DFT results

* cubic TiC (100)/cubic NbN (100), coincidence cell 2: r2SCAN+rVV10 ideal work of separation 1.80 J/m², closest atomic contact across the interface 2.07 Å, contact potential difference Φ(TiC) − Φ(NbN) 1.67 eV
* Cmm2 V2MoO8(010) on Fd-3m Ge(110): r2SCAN+rVV10 with HSE06 band edges valence band offset ΔE_v (positive if lower in Ge) -1.64 eV, conduction band offset ΔE_c (positive if lower in Ge) -0.359 eV
* hexagonal BeO (11-20)/tetragonal MgF2 (100): r2SCAN+rVV10 ideal work of separation 1.14 J/m², closest atomic contact across the interface 1.62 Å, interface dipole Δ -0.531 eV
* rhombohedral Ti5Al2C3 (0001)/orthorhombic Bi2S3 (100): r2SCAN+rVV10 (remark: this method failed a lab check: work of separation) ideal work of separation 3.06 J/m²
* monoclinic TiO (001)/monoclinic Lu2WO6 (100) stack: r2SCAN+rVV10 with HSE06 band edges (remark: this method failed a lab check: a barrier's change between two metals on one substrate) Schottky barrier Φ_n 0.404 eV, Schottky barrier Φ_p 4.34 eV
* rhombohedral InSe (0001)/rhombohedral PrAlO3 (0001): r2SCAN+rVV10 ideal work of separation 0.328 J/m², closest atomic contact across the interface 3.09 Å, interface dipole Δ -0.0798 eV
* Ra3Lu4O9 (space group No. 166): r2SCAN enthalpy of formation -3.42 eV per atom
* cubic YB6 (110)/orthorhombic BaTiO3 (010) stack: r2SCAN+rVV10 with HSE06 band edges (remark: this method failed a lab check: a barrier's change between two metals on one substrate) Schottky barrier Φ_n 0.312 eV, Schottky barrier Φ_p 3.20 eV
* Mo0.5W0.5Se2 on WSTe: r2SCAN+rVV10 with HSE06 band edges (remark: this method failed a lab check: barrier for holes) valence band offset ΔE_v (positive if lower in Mo0.5W0.5Se2) 0.740 eV
* orthorhombic Mg2SiO4 (100)/tetragonal SnO2 (101): r2SCAN+rVV10 with HSE06 band edges valence band offset ΔE_v (positive if lower in SnO2) -0.422 eV, conduction band offset ΔE_c (positive if lower in SnO2) 3.51 eV
* cubic Li (110)/trigonal Sb2Te (0001), coincidence cell 2: r2SCAN+rVV10 closest atomic contact across the interface 2.66 Å, contact potential difference Φ(Li) − Φ(Sb2Te) -1.08 eV
* cubic Cu (110)/rhombohedral Ag3AsSe3 (11-20): r2SCAN+rVV10 (remark: this method failed a lab check: work of separation) ideal work of separation 1.79 J/m²
* TiW7 (space group P4/mmm), (312) surface: r2SCAN surface energy γ 3.66 J/m²
* double perovskite Sr2LuBiO6: r2SCAN G 73 GPa, Young's modulus 186 GPa
* hexagonal CaIn2P2 (0001)/cubic BaSnO3 (100), coincidence cell 2: r2SCAN+rVV10 ideal work of separation 1.52 J/m², closest atomic contact across the interface 2.12 Å, interface dipole Δ 0.447 eV
* hexagonal Re (0001)/rhombohedral Cr2O3 (0001) stack: r2SCAN+rVV10 with HSE06 band edges (remark: this method failed a lab check: a barrier's change between two metals on one substrate) Schottky barrier Φ_n 1.30 eV, Schottky barrier Φ_p 3.24 eV
* Al0.0625Ga0.9375N/In0.125Al0.875N heterostructure, (0001) orientation, at the in-plane lattice constant of AlN: HSE06 + SOC conduction band offset ΔE_c (positive if lower in Al0.0625Ga0.9375N) 0.521 eV, calculated band gap of Al0.0625Ga0.9375N 3.45 eV, calculated band gap of In0.125Al0.875N 4.46 eV
* Fm-3m MgS(100) on Pnma GdGaO3(100): r2SCAN+rVV10 ideal work of separation 0.854 J/m², closest atomic contact across the interface 2.08 Å, interface dipole Δ 0.234 eV
* Fm-3m Au(100) on I4/mmm Sr2TiO4(001): r2SCAN+rVV10 with HSE06 band edges (remark: this method failed a lab check: a barrier's change between two metals on one substrate) Schottky barrier Φ_n 1.58 eV, Schottky barrier Φ_p 1.95 eV
* cubic LaS (100)/hexagonal MgMoN2 (10-12): r2SCAN+rVV10 (remark: this method failed a lab check: work of separation) ideal work of separation 1.74 J/m²
* orthorhombic CaTi2O4 (001)/tetragonal Ba2OTe (001) stack: r2SCAN+rVV10 with HSE06 band edges (remark: this method failed a lab check: a barrier's change between two metals on one substrate) Schottky barrier Φ_n 0.216 eV, Schottky barrier Φ_p 2.20 eV
* TiSi2 (010) (Fddd)/tetragonal Ba2SnO4 (001): r2SCAN+rVV10 closest atomic contact across the interface 1.74 Å, interface dipole Δ 3.53 eV
* orthorhombic Sr2Ge (001)/monoclinic YTaO4 (001): r2SCAN+rVV10 with HSE06 band edges valence band offset ΔE_v (positive if lower in YTaO4) 4.05 eV, conduction band offset ΔE_c (positive if lower in YTaO4) -0.802 eV
* tetragonal TeO2 (101)/rhombohedral Ga2O3 (0001): r2SCAN+rVV10 ideal work of separation 1.17 J/m², closest atomic contact across the interface 1.89 Å, interface dipole Δ -1.13 eV